r2SCAN+D3(BJ)-ATM predicts that BaV2F6 (P-31m) (remark: not the ground state) has a theoretical band gap of 1.5 eV.